DFT (PBEsol) predicts that PdPtY$_2$ (space group Fm-3m) has a C44 of 38.60 GPa, a ħω_p (directional average) of 5.926 eV, a ρ$_{0λ}$ averaged over transport directions of 10.01 10⁻¹⁶ Ω m², a Poisson's ratio (Voigt–Reuss–Hill average) of 0.347, a longitudinal sound speed in the polycrystalline material of 4.108 km s⁻¹ and a shear sound speed (polycrystalline) of 1.989 km s⁻¹. PET-OMAD-S (machine-learned potential) gives LaRhGa6 (space group P4/mmm) a C44 of 28.24 GPa, a Poisson's ratio (Voigt–Reuss–Hill average) of 0.358, a longitudinal sound speed in the polycrystalline material of 3.914 km s⁻¹, a shear sound speed (polycrystalline) of 1.839 km s⁻¹ and a Debye temperature from elastic constants of 233.5 K. PET-OMat-S (machine-learned potential) gives PtMgBaGe$_2$ (space group I-4m2) a C44 of 44.58 GPa, a Poisson's ratio (Voigt–Reuss–Hill average) of 0.268, a longitudinal sound speed in the polycrystalline material of 3.801 km s⁻¹, a shear sound speed (polycrystalline) of 2.139 km s⁻¹ and a Debye temperature from elastic constants of 250.4 K. PET-OMat-S (machine-learned potential) gives NiLa$_2$Te (space group R-3m) a C44 of 12.15 GPa, a Poisson's ratio (Voigt–Reuss–Hill average) of 0.379, a longitudinal sound speed in the polycrystalline material of 3.216 km s⁻¹, a shear sound speed (polycrystalline) of 1.420 km s⁻¹ and a Debye temperature from elastic constants of 153.8 K. SevenNet-0 (machine-learned potential) predicts that BaNi2Pb2O7 (space group I4/mmm) (remark: not the ground state) has a C44 of 42.48 GPa, a Poisson's ratio (Voigt–Reuss–Hill average) of 0.322, a longitudinal sound speed in the polycrystalline material of 5.024 km s⁻¹, a shear sound speed (polycrystalline) of 2.576 km s⁻¹ and a Debye temperature from elastic constants of 357.3 K. DFT (PBEsol) gives RbBaAgVSe4 (space group I-4) a C44 of 3.39 GPa and a largest atomic spin magnetic moment of 0.957 Bohr magnetons. PET-OMat-S (machine-learned potential) predicts that Al5P4As (space group I-4) has a C44 of 58.29 GPa, a Poisson's ratio (Voigt–Reuss–Hill average) of 0.260, an empirically predicted hardness H$_V$ of 6.864 GPa, a longitudinal sound speed in the polycrystalline material of 7.354 km s⁻¹, a shear sound speed (polycrystalline) of 4.187 km s⁻¹ and a Debye temperature from elastic constants of 499.3 K. DFT (PBEsol) predicts that LuSbSe (space group I4/mmm) has a C44 of 30.48 GPa, a Poisson's ratio (Voigt–Reuss–Hill average) of 0.279, a longitudinal sound speed in the polycrystalline material of 3.857 km s⁻¹, a shear sound speed (polycrystalline) of 2.134 km s⁻¹ and a Debye temperature from elastic constants of 246.5 K. hybrid DFT (HSE06) predicts that TaNi (space group P4/nmm) has a C44 of 113.4 GPa, a Poisson's ratio (Voigt–Reuss–Hill average) of 0.315, a longitudinal sound speed in the polycrystalline material of 5.066 km s⁻¹, a shear sound speed (polycrystalline) of 2.631 km s⁻¹ and a Debye temperature from elastic constants of 361.7 K. DFT (PBEsol) predicts that Ga$_2$In$_3$Sb$_5$ (space group I-4m2) has a C44 of 29.89 GPa, a Poisson's ratio (Voigt–Reuss–Hill average) of 0.282, an empirically predicted hardness H$_V$ of 3.509 GPa, a longitudinal sound speed in the polycrystalline material of 3.683 km s⁻¹, a shear sound speed (polycrystalline) of 2.029 km s⁻¹ and a Debye temperature from elastic constants of 211.7 K. DFT (r2SCAN) gives SnGaCu (space group F-43m) a C44 of 26.00 GPa, a Poisson's ratio (Voigt–Reuss–Hill average) of 0.355, a longitudinal sound speed in the polycrystalline material of 3.905 km s⁻¹, a shear sound speed (polycrystalline) of 1.851 km s⁻¹ and a Debye temperature from elastic constants of 232.6 K. PET-OMat-S (machine-learned potential) predicts that La3Cu (space group P4/mmm) has a C44 of 21.49 GPa, a Poisson's ratio (Voigt–Reuss–Hill average) of 0.263, a longitudinal sound speed in the polycrystalline material of 2.861 km s⁻¹, a shear sound speed (polycrystalline) of 1.622 km s⁻¹ and a Debye temperature from elastic constants of 172.3 K. SevenNet-0 (machine-learned potential) gives ZnAuZr$_2$ (space group P4/mmm) a C44 of 38.46 GPa and a Poisson's ratio (Voigt–Reuss–Hill average) of 0.428. PET-MAD-S 1.6+D3(BJ) (machine-learned potential) predicts that Ba$_4$TeSe$_3$ (space group R-3m) has a C44 of 30.77 GPa, a Poisson's ratio (Voigt–Reuss–Hill average) of 0.251, a longitudinal sound speed in the polycrystalline material of 3.699 km s⁻¹, a shear sound speed (polycrystalline) of 2.134 km s⁻¹ and a Debye temperature from elastic constants of 210.7 K. PET-OMAD-S (machine-learned potential) predicts that Ni$_2$ScP$_2$ (space group P-3m1) has a C44 of 57.16 GPa, a Poisson's ratio (Voigt–Reuss–Hill average) of 0.309, a longitudinal sound speed in the polycrystalline material of 6.379 km s⁻¹, a shear sound speed (polycrystalline) of 3.356 km s⁻¹ and a Debye temperature from elastic constants of 462.6 K. SevenNet-l3i5 (machine-learned potential) gives Ta2RhAl3 (space group P63/mmc) a C44 of 54.08 GPa, a Poisson's ratio (Voigt–Reuss–Hill average) of 0.339, a longitudinal sound speed in the polycrystalline material of 5.006 km s⁻¹, a shear sound speed (polycrystalline) of 2.472 km s⁻¹ and a Debye temperature from elastic constants of 330.9 K. hybrid DFT (HSE06) predicts that PtMgSi (space group F-43m) has a C44 of 28.71 GPa, a Poisson's ratio (Voigt–Reuss–Hill average) of 0.387, a longitudinal sound speed in the polycrystalline material of 4.514 km s⁻¹, a shear sound speed (polycrystalline) of 1.940 km s⁻¹ and a Debye temperature from elastic constants of 252.1 K. SevenNet-l3i5 (machine-learned potential) gives Ta4V3 (space group P6/mmm) a C44 of 43.12 GPa, a Poisson's ratio (Voigt–Reuss–Hill average) of 0.405, a longitudinal sound speed in the polycrystalline material of 4.261 km s⁻¹, a shear sound speed (polycrystalline) of 1.700 km s⁻¹ and a Debye temperature from elastic constants of 225.2 K. hybrid DFT (HSE06) predicts that CaYSn2 (space group P4/mmm) has a C44 of 24.20 GPa, a Poisson's ratio (Voigt–Reuss–Hill average) of 0.294, a longitudinal sound speed in the polycrystalline material of 3.916 km s⁻¹, a shear sound speed (polycrystalline) of 2.113 km s⁻¹ and a Debye temperature from elastic constants of 233.1 K. PET-OMat-S (machine-learned potential) gives CdPtSc (space group I4mm) a C44 of 53.21 GPa and a Poisson's ratio (Voigt–Reuss–Hill average) of 0.316. MACE-MPA-0 (machine-learned potential) predicts that Li$_2$NaP (space group R3m) has a C44 of 10.18 GPa, a Poisson's ratio (Voigt–Reuss–Hill average) of 0.240, a longitudinal sound speed in the polycrystalline material of 6.355 km s⁻¹, a shear sound speed (polycrystalline) of 3.717 km s⁻¹ and a Debye temperature from elastic constants of 454.7 K. PET-OMAD-S (machine-learned potential) gives Mo$_4$Nb$_3$ (space group R-3m) a C44 of 92.38 GPa, a Poisson's ratio (Voigt–Reuss–Hill average) of 0.344, a longitudinal sound speed in the polycrystalline material of 5.643 km s⁻¹, a shear sound speed (polycrystalline) of 2.752 km s⁻¹ and a Debye temperature from elastic constants of 363.9 K. PET-OMAD-S (machine-learned potential) predicts that PbAuAs (space group P3m1) has a C44 of 9.84 GPa, a Poisson's ratio (Voigt–Reuss–Hill average) of 0.408, a longitudinal sound speed in the polycrystalline material of 2.437 km s⁻¹, a shear sound speed (polycrystalline) of 0.959 km s⁻¹ and a Debye temperature from elastic constants of 112.4 K. PET-OMAD-S (machine-learned potential) predicts that RhTa (space group P4/nmm) has a C44 of 99.44 GPa and a Poisson's ratio (Voigt–Reuss–Hill average) of 0.404. PET-OMAD-S (machine-learned potential) predicts that Cd$_2$BeSeTe$_2$ (space group P3m1) has a C44 of 14.96 GPa, a Poisson's ratio (Voigt–Reuss–Hill average) of 0.368, a longitudinal sound speed in the polycrystalline material of 3.373 km s⁻¹, a shear sound speed (polycrystalline) of 1.539 km s⁻¹ and a Debye temperature from elastic constants of 169.7 K. PET-OMAD-S (machine-learned potential) predicts that AuPd$_2$Sr (space group R-3m) has a C44 of 8.99 GPa and a Poisson's ratio (Voigt–Reuss–Hill average) of 0.309. MACE-MPA-0 (machine-learned potential) gives TiAl$_2$CaO$_6$ (space group R3) a C44 of 72.90 GPa, a Poisson's ratio (Voigt–Reuss–Hill average) of 0.287, a longitudinal sound speed in the polycrystalline material of 8.604 km s⁻¹, a shear sound speed (polycrystalline) of 4.706 km s⁻¹ and a Debye temperature from elastic constants of 721.3 K. PET-OMat-S (machine-learned potential) predicts that AlAu$_2$Cd (space group P4/mmm) has a C44 of 18.88 GPa and a Poisson's ratio (Voigt–Reuss–Hill average) of 0.431. PET-OMAD-S (machine-learned potential) gives NbAg$_3$SeTe$_3$ (space group R3m) a C44 of 14.24 GPa, a Poisson's ratio (Voigt–Reuss–Hill average) of 0.293, a longitudinal sound speed in the polycrystalline material of 2.516 km s⁻¹, a shear sound speed (polycrystalline) of 1.360 km s⁻¹ and a Debye temperature from elastic constants of 144.4 K. PET-OMat-S (machine-learned potential) predicts that AlCu$_2$Ti$_3$ (space group P4/mmm) has a C44 of 77.47 GPa, a Poisson's ratio (Voigt–Reuss–Hill average) of 0.335, a longitudinal sound speed in the polycrystalline material of 5.633 km s⁻¹, a shear sound speed (polycrystalline) of 2.804 km s⁻¹ and a Debye temperature from elastic constants of 380.0 K. DFT (PBEsol) predicts that Sn$_2$Pb$_3$MgS$_6$ (space group P3m1) has a C44 of 48.57 GPa, a Poisson's ratio (Voigt–Reuss–Hill average) of 0.279, a longitudinal sound speed in the polycrystalline material of 4.107 km s⁻¹, a shear sound speed (polycrystalline) of 2.273 km s⁻¹ and a Debye temperature from elastic constants of 262.6 K. PET-OMat-S (machine-learned potential) predicts that AlWTi$_2$ (space group P4/mmm) has a C44 of 79.35 GPa, a Poisson's ratio (Voigt–Reuss–Hill average) of 0.283, a longitudinal sound speed in the polycrystalline material of 5.464 km s⁻¹, a shear sound speed (polycrystalline) of 3.004 km s⁻¹ and a Debye temperature from elastic constants of 393.3 K.